At the SOGGA level, CdZn4S2Te3 (Cm) shows a directionally averaged hole effective mass (harmonic mean) of 0.211 m_e.

According to r²SCAN+D3(BJ), BeZn4S5 (I-4m2) has a directionally averaged hole effective mass (harmonic mean) of 0.447 m_e.

According to MN12-L, B2CTe (I-42d) has a directionally averaged hole effective mass (harmonic mean) of 0.364 m_e.

At the r²SCAN level, TlGaF4 (P4/mmm) shows a directionally averaged hole effective mass (harmonic mean) of 1.290 m_e.

According to HISS, In5GaAs3PSb2 (P1) has a directionally averaged hole effective mass (harmonic mean) of 0.110 m_e and a mixing energy relative to In5GaP4Sb2 and In5GaAs4Sb2 in the C222 structure of 1.333 meV/atom.

At the MGGAC level, ZnIn2SnSb4 (I-42m) shows a directionally averaged hole effective mass (harmonic mean) of 0.138 m_e.

According to SCAN+rVV10, Al6P5As (P-4m2) has a directionally averaged hole effective mass (harmonic mean) of 0.384 m_e.

According to rVV10, Li2SnI6 (R-3) has a directionally averaged hole effective mass (harmonic mean) of 0.443 m_e, a shear modulus (VRH average) of 8.39 GPa, a VRH Young's modulus of 21.69 GPa, a C11 of 34.30 GPa and a C12 of 12.44 GPa.

According to PBEsol, ThTeF2 (Pmmn) (remark: doubtful) has a directionally averaged hole effective mass (harmonic mean) of 0.478 m_e.

According to LDA, K5NaO2Po (P4/mmm) has a directionally averaged hole effective mass (harmonic mean) of 1.898 m_e.

At the PBEsol level, BaAg2Cl8 (I422) (remark: doubtful) shows a directionally averaged hole effective mass (harmonic mean) of 2.550 m_e.

At the PBEsol level, RbKLiTiOF5 (Imm2) shows a directionally averaged hole effective mass (harmonic mean) of 3.017 m_e, a shear modulus (VRH average) of 22.38 GPa, a VRH Young's modulus of 57.81 GPa, an isotropic Poisson ratio (VRH) of 0.292 and a polycrystalline longitudinal sound velocity of 4.600 km/s.

According to r²SCAN, Cs2Al2P2S (C2/m) has a directionally averaged hole effective mass (harmonic mean) of 0.673 m_e.

According to rVV10, AuC2N3 (Cmcm) (remark: doubtful) has a directionally averaged hole effective mass (harmonic mean) of 0.908 m_e.

According to PBEsol+U, LuIrF6 (R-3) (remark: doubtful) has a directionally averaged hole effective mass (harmonic mean) of 4.255 m_e.

According to PBEsol, stannite Ag2ZnSiS4 has a directionally averaged hole effective mass (harmonic mean) of 0.999 m_e, a shear modulus (VRH average) of 22.68 GPa, a VRH Young's modulus of 61.67 GPa, a C11 of 87.90 GPa and a C12 of 61.34 GPa.

At the PBEsol level, MgGa2GeN4 (I-42m) shows a directionally averaged hole effective mass (harmonic mean) of 0.491 m_e, a shear modulus (VRH average) of 92.82 GPa, a VRH Young's modulus of 236.2 GPa, a C11 of 251.9 GPa and a C12 of 128.3 GPa.

At the r²SCAN level, Sr2PdSe (R-3m) (remark: doubtful) shows a directionally averaged hole effective mass (harmonic mean) of 0.305 m_e.

At the TASK level, In2Ga2BN5 (I-4m2) shows a directionally averaged hole effective mass (harmonic mean) of 0.359 m_e.

At the LDA level, Ca2TeI2 (R-3m) shows a directionally averaged hole effective mass (harmonic mean) of 0.537 m_e.

According to r²SCAN, Sc3In2YN6 (Amm2) has a directionally averaged hole effective mass (harmonic mean) of 0.414 m_e.

At the LDA level, NaK3Br4 (Cmmm) shows a directionally averaged hole effective mass (harmonic mean) of 1.050 m_e.

According to r²SCAN, Cu2GaAlSeS3 (P1) has a directionally averaged hole effective mass (harmonic mean) of 0.554 m_e.

At the optB88-vdW level, SrGa2S2Se2 (Cccm) shows a directionally averaged hole effective mass (harmonic mean) of 0.769 m_e.

At the OFR2 level, Mg2Si2PAs3 (C2) shows a directionally averaged hole effective mass (harmonic mean) of 0.284 m_e.

According to LAK, Zn2CdHgSe4 (I-42m) has a directionally averaged hole effective mass (harmonic mean) of 0.248 m_e.

According to HSE06, Rb2HfCl4Br2 (I4/mmm) (remark: doubtful) has a directionally averaged hole effective mass (harmonic mean) of 1.362 m_e.

According to r²SCAN, Cs2AuI (R-3m) (remark: doubtful) has a directionally averaged hole effective mass (harmonic mean) of 1.709 m_e.

According to PBEsol, Rb2SF4Cl2 (I4/m) has a directionally averaged hole effective mass (harmonic mean) of 2.173 m_e.

At the PBEsol level, MgCdZnSeS2 (C2) shows a directionally averaged hole effective mass (harmonic mean) of 0.412 m_e, a shear modulus (VRH average) of 20.27 GPa, a VRH Young's modulus of 54.76 GPa, a highest Γ-point phonon frequency of the simulation cell of 354.6 cm⁻¹, a mixing energy relative to MgCdZnS3 and MgCdZnSe3 in the Imm2 structure of 0.947 meV/atom and an isotropic Poisson ratio (VRH) of 0.351.

At the PBEsol level, CdIn4P4Se (R3m) shows a directionally averaged hole effective mass (harmonic mean) of 0.118 m_e, a shear modulus (VRH average) of 28.13 GPa, a VRH Young's modulus of 73.53 GPa, a C11 of 107.8 GPa and a C12 of 43.92 GPa.

At the r²SCAN level, BeHgZn3S3Te2 (Cm) shows a directionally averaged hole effective mass (harmonic mean) of 0.412 m_e.